DFT results

- FeBaO2Br (space group C2/m): r2SCAN+U density of states effective mass for electrons 13 m₀, conduction-band effective DOS at room temperature 1.2e+21 cm^-3, E(next same-spin CB) − E(lowest CB) 0.00 eV, hole effective mass 8.7 m₀, effective hole mass for density of states calculations 12 m₀, effective density of states in the valence band at room temperature 1e+21 cm^-3
- K2VW3O12 (space group C2/m): r2SCAN+U density of states effective mass for electrons 1.7 m₀, conduction-band effective DOS at room temperature 5.7e+19 cm^-3, E(next same-spin CB) − E(lowest CB) 0.00 eV, hole effective mass 22 m₀, effective hole mass for density of states calculations 13 m₀, effective density of states in the valence band at room temperature 1.2e+21 cm^-3